First-principles data

Within r²SCAN, a C antisite on the Si site neighboring a F substitutional on C in 4H-silicon carbide (P63mc) (at the h site of Si and the k site of C, spin moment 1 μB in charge state 0 and 0 μB in charge state -1) (remark: this method missed its lab check) is found to have a transition level above valence band (0/-1) of 2.52 eV and a transition level below conduction band (0/-1) of 0.09 eV. A Ge substitutional on Cd in CdTe (cadmium telluride) was studied in HSE (remark: spin-orbit coupling matters here, and is left out), where its transition level above valence band (+2/+1) equals 0.49 eV, its transition level below conduction band (+2/+1) equals 1.09 eV, its transition level above valence band (+1/0) equals 0.75 eV and its transition level below conduction band (+1/0) equals 0.82 eV. Experimentally, CdTe (F-43m) has a defect level below the conduction band of 0.95 eV (for Ge, deep donor, Cd site). Ag on Te's site in α-TeO2 (P41212) was studied in G₀W₀@r2SCAN + r2SCAN relaxation energies (remark: less sure for a partly filled d or f shell; the host's gap may be too narrow; a doubtful quasiparticle; not converged with the cell's size; not checked against measurements), where its transition level above valence band (+1/-1) equals 1.30 eV. Within HISS, a Ca substitutional on Hf neighboring the F interstitial in monoclinic hafnium oxide (P21/c) (total magnetic moment 0 μB for q = -1 and 1 μB for q = -2) (remark: the same atoms are lower as another defect; it has rearranged away from the named sites; one charge is never the lowest (negative U); this method missed its lab check) is found to have a transition level above valence band (-1/-2) of 3.26 eV and a transition level below conduction band (-1/-2) of 3.31 eV. An Au substitutional on Hf in HfZrO4 (HZO) (Pc) (total magnetic moment 1 μB for q = -2 and 0 μB for q = -3) was studied in HSE (remark: it has rearranged away from the named sites), where its transition level above valence band (-2/-3) equals 3.30 eV and its transition level below conduction band (-2/-3) equals 2.32 eV. Within HSE, Mg on Sn's site in rutile SnO2 (P42/mnm) (net spin 3 μB at charge +1 and 2 μB at charge 0) (remark: the same atoms are lower as another defect; the spin is unsure) is found to have a transition level above valence band (+1/0) of 0.42 eV and a transition level below conduction band (+1/0) of 2.44 eV. A Ca substitutional on Ti in tetragonal lead titanate was studied in DD-RSH-CAM, where its transition level above valence band (0/-2) equals 0.59 eV and its transition level below conduction band (0/-2) equals 3.27 eV. A Si substitutional on O in bixbyite lanthanum oxide was studied in r2SCAN with HSE06 band edges (remark: r2SCAN misplaces the host's 4f levels; the host's gap may be too narrow), where its transition level above valence band (0/-2) equals 4.28 eV and its transition level below conduction band (0/-2) equals 0.64 eV. A Ti substitutional on Al in Al8SbAs7 (F-43m) (ordered-alloy host, Wyckoff position 16e, coordinated by 4 As atoms (mean bond length 2.48 Å)) was studied in r2SCAN with HSE06 band edges (remark: less sure for a partly filled d or f shell; this method missed its lab check), where its transition level above valence band (+1/0) equals 0.69 eV, its transition level below conduction band (+1/0) equals 0.96 eV, its transition level above valence band (0/-1) equals 1.47 eV and its transition level below conduction band (0/-1) equals 0.19 eV. A Rh substitutional on Al in InAl3P4 (P-43m) (ordered alloy) was studied in r2SCAN with HSE06 band edges (remark: less sure for a partly filled d or f shell; the host's gap may be too narrow), where its transition level above valence band (+1/0) equals 0.82 eV, its transition level below conduction band (+1/0) equals 1.59 eV, its transition level above valence band (0/-1) equals 1.60 eV, its transition level below conduction band (0/-1) equals 0.81 eV, its transition level above valence band (-1/-2) equals 2.06 eV and its transition level below conduction band (-1/-2) equals 0.34 eV. Within HSE, a vacancy of O in wurtzite BeO (P63mc) (net spin 1 μB at charge -1 and 0 μB at charge -2) (remark: one charge is never the lowest (negative U)) is found to have a transition level above valence band (-1/-2) of 8.22 eV and a transition level below conduction band (-1/-2) of 1.34 eV. Within DD-RSH-CAM, Hf on Al's site in Ga3AlP4 (P-43m) (an ordered alloy) (remark: spin-orbit coupling matters here, and is left out; less sure for a partly filled d or f shell; a charge may not be stable; this method missed its lab check) is found to have a transition level above valence band (0/-1) of 2.28 eV and a transition level below conduction band (0/-1) of 0.10 eV. Within DD-r2SCAN, interstitial O in cubic Y2O3 (Ia-3) (net spin 0 μB at charge +2 and 1 μB at charge +1) (remark: the host itself traps this carrier about as well) is found to have a transition level above valence band (+2/+1) of 0.99 eV and a transition level below conduction band (+2/+1) of 5.83 eV. A Hf substitutional on In neighboring a Ga vacancy in InGaZnO4 (IGZO) (P2/m) (cations ordered, In site, first shell of 6 O with mean distance 2.19 Å, m_tot = 2 μB at q = 0 and 1 μB at q = -1) was studied in HSE (remark: one charge is never the lowest (negative U)), where its transition level above valence band (0/-1) equals 1.11 eV and its transition level below conduction band (0/-1) equals 1.91 eV. Within HSE, a Mg substitutional on Al neighboring a Si substitutional on Al in rhombohedral perovskite lanthanum aluminate (lowest formation energy configuration for each q) (remark: not checked against measurements) is found to have a transition level above valence band (+1/0) of 0.21 eV. K adatom on free-standing monolayer GaSe was studied in r2SCAN+rVV10 (remark: such values missed their lab check), where its transition level above valence band (+1/-1) equals 2.25 eV, its transition level below conduction band (+1/-1) equals 0.34 eV and its transition level relative to the vacuum level (+1/-1) equals -3.83 eV. Within r2SCAN with HSE06 band edges, an As substitutional on O in Zn2SnO4 (zinc orthostannate) (P4122) (occupying Wyckoff position 8d, a site with 3 Zn and 1 Sn contacts averaging 2.04 Å) (remark: an unsure finite-size correction; the host's gap may be too narrow; this method missed its lab check) is found to have a transition level above valence band (+5/+3) of 1.59 eV and a transition level below conduction band (+5/+3) of 1.68 eV. Within r²SCAN, a Zn substitutional on Zr in m-zirconia (total magnetic moment 2 μB for q = +2 and 1 μB for q = +1) (remark: the same atoms are lower as another defect; one charge is never the lowest (negative U); the host itself traps this carrier about as well; this method missed its lab check) is found to have a transition level above valence band (+2/+1) of 0.03 eV and a transition level below conduction band (+2/+1) of 4.13 eV. Within HISS, Ga on P's site in zinc-blende GaP (F-43m) (net spin 3 μB at charge +1 and 2 μB at charge 0) (remark: the spin is unsure; this method missed its lab check) is found to have a transition level above valence band (+1/0) of 0.62 eV and a transition level below conduction band (+1/0) of 1.93 eV. OH on Sb's site in free-standing monolayer antimonene (buckled honeycomb) was studied in HSE (remark: such values missed their lab check), where its transition level above valence band (+1/0) equals -0.11 eV, its transition level below conduction band (+1/0) equals 1.92 eV, its transition level relative to the vacuum level (+1/0) equals -5.36 eV, its transition level above valence band (0/-1) equals 1.45 eV, its transition level below conduction band (0/-1) equals 0.35 eV and its transition level relative to the vacuum level (0/-1) equals -3.79 eV. Within r²SCAN, Al on Si's site next to interstitial Ni in diamond cubic Si (Fd-3m) (net spin 1 μB at charge 0 and 0 μB at charge -1) (remark: this method missed its lab check) is found to have a transition level above valence band (0/-1) of 0.40 eV and a transition level below conduction band (0/-1) of 0.38 eV. Interstitial N in alpha-Al2O3 (R-3c) (net spin 0 μB at charge +3 and 1 μB at charge +2) was studied in r²SCAN (remark: the same atoms are lower as another defect; this method missed its lab check), where its transition level above valence band (+3/+2) equals 0.46 eV and its transition level below conduction band (+3/+2) equals 6.69 eV. Within DD-r2SCAN, In on Zn's site next to a vacancy of O in wurtzite ZnO (P63mc) (in its lowest form at each charge) (remark: the pair may not be bound; its two charges lie on unlike sites or axes; not checked against measurements) is found to have a transition level above valence band (+3/+1) of 1.09 eV, a pressure coefficient of the transition level's height above the valence band (+3/+1) of -69 meV/GPa and a pressure coefficient of the transition level's depth below the conduction band (+3/+1) of 85 meV/GPa. N adatom on free-standing monolayer WSi2N4 was studied in dielectric-dependent range-separated hybrid r2SCAN (remark: such values missed their lab check), where its transition level above valence band (+1/0) equals 0.16 eV, its transition level below conduction band (+1/0) equals 3.10 eV, its transition level relative to the vacuum level (+1/0) equals -5.63 eV, its transition level above valence band (0/-1) equals 1.22 eV, its transition level below conduction band (0/-1) equals 2.04 eV and its transition level relative to the vacuum level (0/-1) equals -4.57 eV. the adsorbed Se atom on suspended monolayer SnSe with the puckered, black-phosphorus-like structure was studied in dielectric-dependent range-separated hybrid r2SCAN (remark: one charge is never the lowest in HSE06 (negative U); a charge is only barely stable; such values missed their lab check), where its transition level above valence band (+2/+1) equals 0.21 eV, its transition level below conduction band (+2/+1) equals 1.98 eV and its transition level relative to the vacuum level (+2/+1) equals -4.87 eV. A Re substitutional on Y in YAl3N4 (Cm) (ordered alloy) was studied in r2SCAN with HSE06 band edges (remark: spin-orbit coupling matters here, and is left out; less sure for a partly filled d or f shell; the host's gap may be too narrow), where its transition level above valence band (+2/+1) equals 1.96 eV, its transition level below conduction band (+2/+1) equals 1.75 eV, its transition level above valence band (+1/0) equals 2.81 eV and its transition level below conduction band (+1/0) equals 0.90 eV. An O substitutional on As in InAl3As4 (P-43m) (ordered alloy) was studied in G₀W₀@r2SCAN + r2SCAN relaxation energies (remark: not converged with the cell's size; not checked against measurements), where its transition level above valence band (+1/-1) equals 1.14 eV. Within r²SCAN, an extra Mo atom in hydrogenated amorphous silicon nitride (SiN:H) with 20% H (mean over cells' lowest sites) (remark: not checked against measurements; the glass is a bond-switching model; the guest binds to a flaw of the glass in some cells) is found to have a transition level above valence band (+3/+1) of 0.47 eV. Within HISS, Au on Ga's site in β-Ga2O3 (C2/m) (on the Ga site with 6 O neighbours at a mean 2.00 Å, net spin 0 μB at charge +2 and 1 μB at charge +1) (remark: this method missed its lab check) is found to have a transition level above valence band (+2/+1) of 1.86 eV and a transition level below conduction band (+2/+1) of 3.53 eV. A Mg substitutional on Ga neighboring a Zn substitutional on Ga in GaN (gallium nitride) (total magnetic moment 1 μB for q = -1 and 0 μB for q = -2) was studied in DD-r2SCAN (remark: the pair isn't bound at some charges), where its transition level above valence band (-1/-2) equals 1.29 eV and its transition level below conduction band (-1/-2) equals 2.41 eV. H on F's site in orthorhombic YF3 (Pnma) (on the 8d site with 3 Y + 8 F neighbours at a mean 2.55 Å) was studied in r2SCAN with HSE06 band edges (remark: the host's gap may be too narrow), where its transition level above valence band (+2/0) equals 4.76 eV and its transition level below conduction band (+2/0) equals 5.50 eV. A F substitutional on As in GaAs (gallium arsenide) was studied in DD-RSH-CAM (remark: spin-orbit coupling matters here, and is left out; a charge may not be stable), where its transition level above valence band (0/-1) equals 1.57 eV and its transition level below conduction band (0/-1) equals 0.00 eV.